Q: What does PET-OMat-S (machine-learned potential) give for the (111) surface plane of Mo (4.5 Å thick)?
A: The surface energy is 2.96 J m⁻².
When Mo (Im-3m) is measured, the mean surface energy is 1.96 J/m² (at melting point).

Task: estimate the DFT-LDA result for Au1 Co2 Sn1 (P-6m2).
Answer: density of states within about 0.4 eV of the Fermi energy 1.161 states/eV per atom, spin polarisation near the Fermi level -59.64 % and maximum site-projected spin moment 1.209 μB

Q: What does GGA-PBEsol give for a substitutional P impurity at the Se site (site 2 of 2) in Ge4 Se2 Sn1 Te3 (Cm) (1-in-6 replacement)?
A: The theoretical HOMO-LUMO energy gap ΔEHL is 0.000 eV.

Q: What does r2SCAN meta-GGA give for the (101) surface of LaCo2Ge2 (I4/mmm) (3.8 Å film)?
A: The work function φ is 4.30 eV.

Task: estimate the r2SCAN+rVV10 result for Pb2Si3Ge5 (C2) (remark: doubtful: it includes the strain energy of another functional's geometry).
Answer: ΔEf 0.16 eV/atom

Q: What does r2SCAN meta-GGA give for the (010) surface plane of Co1 Sc1 Si1 (Pnma) (4.0 Å thick)?
A: The work function φ is 3.36 eV.

Task: estimate the GGA-PBEsol result for the (11-20) surface of NbWCN (P3m1) (7.3 Å film).
Answer: work function φ 4.39 eV

Task: estimate the GGA-PBE result for Al4 Mg3 (C2/m).
Answer: density of states within about 0.4 eV of the Fermi energy 0.374 states/eV per atom

Q: What does r2SCAN meta-GGA give for the (11-20) surface of CdZrCSe (P3m1) (8.0 Å film)?
A: The valence band maximum below the vacuum level is 4.70 eV.

Task: estimate the DFT-LDA result for the (11-20) surface plane of Ca1 In2 (P63/mmc) (9.7 Å thick).
Answer: work function φ 3.88 eV

Task: estimate the DFT-LDA result for P substituting for Se in Mo2S2SeTe (P3m1) (1 in 4).
Answer: theoretical HOMO-LUMO energy gap ΔEHL 0.000 eV

Task: estimate the r2SCAN meta-GGA result for C5 Sn3 (P-43m).
Answer: density of states within about 0.4 eV of the Fermi energy 0.146 states/eV per atom

Q: What does GGA-PBE give for the (110) surface plane of Ge1 Sn1 (F-43m) (H-passivated thin film, t = 4.4 Å)?
A: The theoretical min. direct gap is 1.686 eV.

Task: estimate the r2SCAN+rVV10 result for Te substituting for I in a sheet of ZrPI (25% Te) (remark: doubtful).
Answer: work function φ 6.63 eV

Q: What does RPBE give for a (11-20) film of N1 Ta1 (thickness of about 7 Å, with substitution of the outermost Ta by V)?
A: The magnetic moment is 0.34 μB per atom.

Task: estimate the r2SCAN+D3(BJ) result for the neutral O self-interstitial in O4 Si1 Sn1 (Cmmm) (24 atoms per supercell, pure elements as reference) (remark: doubtful: it includes the strain energy of another functional's geometry).
Answer: energy of formation 1.84 eV

Q: What does GGA-PBEsol give for the (010) surface of MgCd3S4 (P21/m) (9.5 Å film)?
A: The work function φ is 5.01 eV.

Task: estimate the rev-vdW-DF2 result for a sheet of 2H graphite (C) (number of layers: 4).
Answer: mean NN distance 1.423 Å, thickness between the outermost atoms 10.04 Å and average spacing between neighboring layers 3.346 Å

Q: What does PBE+D3(BJ) give for a substitutional Cl impurity at the Se site (site 1 of 2) in Mo1 S1 Se1 (P-6m2) (1-in-12 replacement)?
A: The substitutional energy is 0.76 eV.

Task: estimate the GGA-PBEsol result for Cd2 Mg1 O5 Zn2 (Cm).
Answer: electron band mass 0.11 mₑ

Q: What does GGA-PBE give for the (010) surface plane of C1 N2 Nb1 Ta2 (Amm2) (13.8 Å thick)?
A: The mean NN distance is 2.073 Å, the extent of the slab's atomic coordinates along the surface normal is 12.90 Å and the closest atom–atom distance is 1.978 Å.

Q: What does DFT-LDA give for a sheet of beta-GaSe (P63/mmc) (1 layer)?
A: The direction-averaged hole mass mh (harmonic mean) is 2.844 mₑ.

Task: estimate the r2SCAN meta-GGA result for Si substituting for C (next to 4 Hf and 2 Ti) in Hf3TiC4 (Pm-3m) (1 in 16).
Answer: lattice parameter a 4.618 Å, mean distance between the dopant and its 6 nearest neighbours 2.448 Å and relative change in volume per atom 3.004 %

Task: estimate the PW91 result for Ca1 Mn4 Se8 Zn1 (F-43m) (remark: not the ground state).
Answer: magnetic moment 1.13 μB per atom